Computed values

At the r2SCAN+rVV10 shifted to the HSE06 gap level, Na2CdTe2 (space group Ibam) shows a long-wavelength limit of the optical refractive index n∞ of 2.44, an optical permittivity ε_opt of 5.94, a refractive index at 589 nm of 2.72, a long-wavelength birefringence of 0.081, a birefringence at 589 nm of 0.116 and a direct optical absorption onset E_onset at 1 μm⁻¹ of 2.33 eV.